Computed values

* Au at the Σ3 (111)[1-10] symmetric tilt grain boundary in bcc Mo, one solute atom per 0.69 nm²: r2SCAN (remark: not checked against measurements) surface binding energy of the solute relative to a substitutional site in bulk Mo, negative for binding, at the most stable site on either fracture surface -2.16 eV
* AlN(10-10) passivated with one NH2 group per top-layer Al and one H atom per top-layer N, reaction N-AlMeCl* + H → N-AlMe* + HCl (ligand's removal by a hydrogen atom; following N-H* + AlMe2Cl → N-AlMeCl* + CH4; the grafted Al is bonded to one N and one NH2 of the surface), A_cell = 0.93 nm²: r2SCAN+rVV10 (remark: not checked against measurements; a lower path may exist; includes a rearrangement after desorption; no saddle was found) overall barrier height including desorption, max(Ej − Ei) over all states i and later states j 1.28 eV
* missing O atom near the interface of a GeO2 film on Ge(001), 1.9 Å into the amorphous GeO2 from interface 1, total charge 0, reaction: Ge-Ge + H2O → Ge-OH + H-Ge: r2SCAN + harmonic transition-state theory (remark: one path at one site in one model; may include a change elsewhere in the stack; the products have a lower arrangement; only H's modes are counted, with one too many at the saddle; no tunnelling; not checked against measurements) kinetic isotope effect on the reverse rate constant, kH/kD, at 125 °C 0.7, kinetic isotope effect on the reverse rate constant, kH/kD, at 400 °C 0.9
* initially adsorbate-free monoclinic ZrO2(-111) after uptake of 10.5 HBr per nm², 1.33 nm² slab cell: r2SCAN+rVV10 (remark: a rebuilt layer, which a real surface needn't reach) highest occupied energy level in the top half of the slab with respect to vacuum -6.14 eV, LUMO level of the upper half of the slab relative to vacuum -3.61 eV
* N1 Ta1 (P-62m), tin diffusing by the vacancy mechanism, occupying the Ta lattice site, associated with a missing Ta atom: r2SCAN Bader charge of Sn in the lowest-energy configuration 0.78 e, magnetic moment of the tin atom in the minimum-energy configuration 0 μ_B, relaxation volume in the lowest-energy state 0.5 Å³, shortest Sn-N distance in the lowest-energy state 2.18 Å
* the reaction SiH3N(CH3)2* → SiH2N(CH3)2* + H* on Si-terminated CoSi2(111) precovered with 1.3 iPr-amd per nm², 1.49 nm² cell, iPr-amd: N,N'-diisopropylacetamidinate: r2SCAN+rVV10//rev-vdW-DF2 (remark: the same calculation in rev-vdW-DF2 missed its lab check on clean surfaces' barriers; any barrier to entering the layer is left out) apparent activation energy relative to the gas-phase reactant -0.01 eV
* alpha-quartz SiO2 (P3_221), boron-germanium pair (B_{Si}–Ge_{Si}), overall spin moment 2 μB when the defect charge is +1, 1 μB when it is 0, metastable arrangement when it is 0: HISS (remark: this method missed its lab check) (1+/0) charge transition level above the VBM 0.53 eV, donor ionization energy (1+/0) 8.44 eV
* the reaction Rh(acac)(cod)* → Rh(acac)* + cod* on Rh(111) precovered with 5.7 NH per nm², 1.57 nm² cell, acac: acetylacetonate, cod: 1,5-cyclooctadiene: harmonic transition-state theory on optB88-vdW//rev-vdW-DF2 (remark: the same calculation in rev-vdW-DF2 missed its lab check on clean surfaces' barriers; only an estimate, as no saddle converged; may be too fast, as any rise to the separated fragments isn't counted) 200 °C forward rate constant, log10(k/s⁻¹) -5.3, 300 °C forward rate constant, log10(k/s⁻¹) -1.8, 400 °C forward rate constant, log10(k/s⁻¹) 0.7
* amorphous phase of In-Ga-Zn-O with 2:1:2 cation stoichiometry, Zn atom (bonded to 4 O; 2.53 Å from the defect) at interstitial H (charge -1; as a hydroxyl; nearest metals Zn at 2.5 Å, In at 2.8 Å, In at 3.0 Å, In at 3.1 Å and Zn at 3.2 Å): r2SCAN (remark: such values missed their lab check; a learned potential made the glass; metals trap two of the electrons, and in HSE06 such forms are almost never as stable as charge +1) ⁶⁷Zn C_Q -22.0 MHz, EFG tensor asymmetry 0.76
* Ir(CH2CHCH2)(CO)3* + O* → Ir(CO)3* + CH2CH(CH2)O* on Ir(111) predosed to 7.4 O per nm², slab cell with a surface area of 1.61 nm²: harmonic transition-state theory on r2SCAN+rVV10//rev-vdW-DF2 (remark: the same calculation in rev-vdW-DF2 missed its lab check on clean surfaces' barriers; a ligand is bound by another atom than usual; an adsorbed state may be short-lived; the barrier may be far too high, as the path may not begin at the reactant's lowest pose; a lower path, on which other bonds change too, may exist; the barrier may be too low, as DFT didn't follow the whole path; a lower path may have been missed; may be too fast, as any rise to the separated fragments isn't counted) common logarithm of the rate constant of the forward reaction in s⁻¹ per site, at 200 °C and unit coverages -16.0, common logarithm of the rate constant of the forward reaction in s⁻¹ per site, at 300 °C and unit coverages -10.7, common logarithm of the rate constant of the forward reaction in s⁻¹ per site, at 400 °C and unit coverages -6.9
* a Si vacancy near the interface of HfSiO4 on Si(001), 1.8 Å into the Si from interface 1, the upper (001) face of Si against HfSiO4, at a site bonded to 4 Si: HSE06 (remark: one site in one model; a nearby site is lower; a lower state of another sort isn't counted; the defect moves or rebonds away from this site; includes a wider rearrangement of the stack; this method missed its lab check) Hubbard U of the defect level, U_eff, with q = +1 as the middle charge state 0.66 eV
* an O vacancy with added 2 F near the interface of orthorhombic Hf0.5Zr0.5O2(100) on amorphous Al2O3, 0.0 Å into the amorphous Al2O3 from interface 1: HSE06 (remark: one site in one model; a lower structure may be missing; not checked against measurements) binding energy (positive if bound) relative to 2 separate atoms of interstitial F 6.0 Å into the orthorhombic Hf0.5Zr0.5O2 (Fermi level at mid-gap of orthorhombic Hf0.5Zr0.5O2) 4.30 eV
* amorphous phase of In-Ga-Zn-O with 2:1:1 cation stoichiometry, Ga atom (bonded to 5 O; 3.81 Å from the defect) at an O vacancy with one H 3.7 Å away (charge -1; as H on metal; the missing O was bonded to 1 In, 1 Ga and 1 Zn; the metals nearest to the vacant site are In at 2.2 Å, In at 2.6 Å, Ga at 3.3 Å, Zn at 3.6 Å and Ga at 3.8 Å): r2SCAN (remark: not checked against measurements; a learned potential made the glass; it may ionize in a larger cell; metals trap two of the electrons, and in HSE06 such forms are almost never as stable as charge +1; includes a lasting rearrangement of the glass; without the cell's charged background, about 0.2 eV higher per unit of positive charge; with the core hole its sign may differ) Ga 1s binding energy shift without final-state effects, relative to the Ga average in the defect-free film -0.18 eV, initial-state contribution to the Ga 1s binding energy shift, referenced to the same atom with no defect present -0.01 eV
* C1 Mo2 (Pbcn), gold diffusing by the vacancy mechanism, substituting for Mo, with an Mo vacancy partner, cell setting a < c < b, rich conditions bounded by the elemental phases or by spontaneous vacancy formation, other compounds neglected: r2SCAN (remark: this method missed its lab check; diffusion in real samples may be far faster) activation energy of diffusion with equilibrium vacancies, Mo-rich 4.85 eV, activation energy of diffusion with equilibrium vacancies, C-rich 4.60 eV
* TiF2* → TiF* + F* on C-precovered, Al-terminated Al3Ti(110) (10.7 C/nm²), slab cell with a surface area of 1.4 nm²: rev-vdW-DF2 (remark: this method missed its lab check on clean surfaces' barriers; the layer has a lower arrangement that the search missed; the saddle has no imaginary mode on a rigid slab; the surface itself rearranges; counts from the reactant's rearranged layer; the top may be too high, as its layer is in a higher form than the reactant's; may include a further rebuilding of the surface; the saddle is mainly another motion than the bond's breaking) transition-state energy relative to that on the clean surface, both referenced to the gas phase -2.80 eV
* the aqueous oxidation of the Si-Si bond of SiH2(SiH3)-SiH3 (a cluster model of silicon) by H2O2, 2 further explicit waters, etchant at 1 mol/L, multistep oxidation: ωB97M-V/C-PCM//B3LYP-D4 (remark: this method missed its lab check) G(reactant complex) − G(separated reactants) at 25 °C 32.1 kJ mol⁻¹, G(TS1) − G(separated reactants) for Si–O formation at 25 °C 128.2 kJ mol⁻¹, intermediate Gibbs free energy w.r.t. reactants at infinite separation (unbroken bond, 25 °C) 120.9 kJ mol⁻¹, free energy of the second transition state (formation of the Si-O bond with cleavage of the Si-Si and O-O bonds) with respect to the isolated reactants at 25 °C 121.8 kJ mol⁻¹, relative Gibbs energy of the post-reaction complex (25 °C, separated reactants as zero) -464.9 kJ mol⁻¹
* clean Si(001)-2×1, band of the Ge-H stretch of GeH2 bonded to C and Si (the lower in wavenumber of 2 such; one mode per cell) at the reacting site after the step GeH3CH3(g) → GeH2CH3* + H* (at the two atoms of one dimer (bare Si and bare Si)), 2.4 nm² cell: rev-vdW-DF2 (remark: not checked against measurements; the product may have lower forms) infrared band strength per cell for out-of-plane polarisation 0.8 km/mol
* SrF2(111), reaction Sr* + 2 F* + 2 SiBr4(g) → Sr vacancy + SrBr2(g) + 2 SiFBr3(g) at a top Sr atom (originally bonded to 7 F), 1.29 nm² slab cell: r2SCAN+rVV10 (remark: this method missed its lab check on which materials etch) overall reaction energy per removed atom 4.88 eV
* BF3 on rutile SnO2(110) with a fluorinated surface of 4.7 terminal and 4.7 bridging F per nm², undissociated, 0.78 molecules/nm²: rev-vdW-DF2//r2SCAN+rVV10 (remark: not checked against measurements; depends on the slab's thickness) adsorption energy E_ads (negative = exothermic) -0.27 eV
* Aurivillius-phase strontium bismuth tantalate (Cmc2$_1$), substitutional Ir on the Bi site: HSE06 (remark: a further charge may be stable) lowest value of q among the stable charge states -2 e
* O vacancy near the SiO2 interface on the polar faces of 4H-SiC (model 3), 0.6 Å into the amorphous SiO2 from interface 2, the C face, (000-1), of 4H-SiC against SiO2, at a site bonded to 1 C + 1 Si: HSE06 (remark: one site in one model; one charge is only metastable; not converged with the cell's size; this method missed its lab check) ε(+2/+1) − E_VBM, 4H-SiC -0.30 eV, depth of the +2/+1 charge transition level below the conduction band edge of 4H-SiC 3.44 eV, Et − Ev (+2/+1), a-SiO2 2.32 eV, energy from the +2/+1 transition level up to the amorphous SiO2 CBM 5.16 eV, ε(+2/0) − E_VBM, 4H-SiC -0.99 eV, depth of the +2/0 charge transition level below the conduction band edge of 4H-SiC 4.12 eV
* initially bare 4H-SiC(11-20) slab + 3.7 Br nm⁻², reaction Br(g) → Br(surface), 1.07 nm² slab cell: rev-vdW-DF2//r2SCAN+rVV10 (remark: r2SCAN+rVV10 missed its lab check on metals) integral reaction energy at this coverage, averaged from zero coverage -2.97 eV
* buckled-dimer Si0.5Ge0.5(100)p(2×2) surface without adsorbates, reacted SiCl4 (split into Cl3Si (on Ge) and Cl (on Si)), surface coverage 0.82 nm⁻²: r2SCAN on r2SCAN+rVV10 geometries (remark: one random arrangement of the alloy; other products may be lower) change in vacuum level on adsorption (after minus before) 0.25 eV
* formation of Ru(CH2CHCHCH2)(CO)2* and CO* from Ru(CH2CHCHCH2)(CO)3* on ruthenium (0001) precovered with CH2CHCHCH2 at an areal density of 1.9 × 10¹⁴ cm⁻², slab cell with a surface area of 1.59 nm²: harmonic transition-state theory on RPBE//rev-vdW-DF2 (remark: may be too fast, as any rise to the separated fragments isn't counted) log10 of the probability of reaction per impinging gas molecule at 300 °C, provided the layer does not block it 0.0
* inward diffusion of S at the Si-terminated tetragonal MoSi2(112) surface, 1.2 S atoms/nm², from its most stable site up to 2.15 Å deep to that 2.15 to 4.3 Å deep: rev-vdW-DF2 (remark: not checked against measurements; metastable, as a structure with a displaced host atom lies over 1 eV lower; the saddle leads to a state with a displaced host atom; not the effective barrier, as the route passes a lower minimum that would trap the atom) transition-state energy relative to the initial state, excluding zero-point energy 2.39 eV
* tetragonal (P42/nmc) Hf0.25Zr0.75O2 with Sr on 3.12% of the cation sites and compensating vacancies on 1.56% of the O sites, stress-free, one quasi-random Zr24Hf7SrO63 cell: HSE06 on r2SCAN+rVV10 geometries (remark: not checked against measurements) highest occupied state relative to that of the ferroelectric Pca2_1 phase (anion alignment) -0.04 eV, CBM relative to the polar Pca21 phase's CBM, anion-aligned 0.52 eV
* Hf1 O4 Si1 (I4_1/amd), fluorine-phosphorus pair (F_{O}–P_{Si}), charge -4, C1 symmetry, local vibrational mode: the highest of 3, mainly a stretch of O-P, in a phonon gap: RPBE at r2SCAN's lattice (remark: its lab check passed, but had no case like this) harmonic wavenumber 764 1/cm
* reaction of the F⁻ anion with SiH2F–GeH3 (model compound for SiGe) that cleaves the Si–Ge linkage in water, 3 extra explicit H2O, [etchant] = 1 M, associative pathway: ωB97M-V/C-PCM//B3LYP-D4 (remark: this method missed its lab check; no saddle was found, so a constrained structure stands in for it) ΔG(TS3, Si–O formation) vs. separated reactants at 25 °C 19.9 kJ mol⁻¹
* near-interface N_O in an a-SiO2/a-InGaZnO4 stack, 2.5 Å into the amorphous InGaZnO4 from interface 1, at a site bonded to 1 Ga + 1 In + 1 Zn, Fermi level at the VBM of amorphous InGaZnO4, against N2 molecules and O2 molecules: r2SCAN (remark: one site in one model; a nearby site is lower; a lower state of another sort isn't counted; includes a wider rearrangement of the stack; not converged with the cell's size; not checked against measurements) defect formation energy in charge state +3 2.43 eV
* dissociation of surface-bound cyclo[C(CH)CCHCHCH] into cyclo[C(CH)CCCHCH]* and H* on Ni2Al3(10-11) terminated by Al: rev-vdW-DF2 (remark: not checked against measurements) ΔrE for separately adsorbed species 0.02 eV
* amorphous InZnO_x (In/Zn = 2/1), In atom (bonded to 5 O; to 6 O without the defect; 3.81 Å from the defect) at an O vacancy holding one H (charge +1; as H on metal; the missing O was bonded to 2 In and 2 Zn; nearest metals Zn at 1.8 Å, Zn at 2.0 Å, In at 2.1 Å, In at 3.0 Å and In at 3.7 Å): r2SCAN (remark: not checked against measurements; a learned potential made the glass; includes a lasting rearrangement of the glass; without the cell's charged background, about 0.2 eV higher per unit of positive charge; with the core hole its sign may differ) In 1s binding energy shift without final-state effects, relative to the In average in the defect-free film -0.07 eV, initial-state contribution to the In 1s binding energy shift, referenced to the same atom with no defect present 0.21 eV
* Sc–O bond cleavage in Sc(OH)F(H2O)-OSc(OH)2(H2O) (a cluster model of Sc2O3) by HF2⁻ in aqueous solution, pathway with the entering group first bound to the metal, at 1 M etchant with 3 more explicit waters: ωB97M-V/C-PCM//B3LYP-D4 (remark: this method missed its lab check; includes the metal's uptake of water; the metal may hold too few waters; forms with a further bridge, which can be much lower, were left out) ΔG_TS4 relative to the sum of the isolated reactants (Sc-O scission, T = 25 °C) -127.7 kJ mol⁻¹, relative Gibbs energy of the post-reaction complex (25 °C, separated reactants as zero) -167.5 kJ mol⁻¹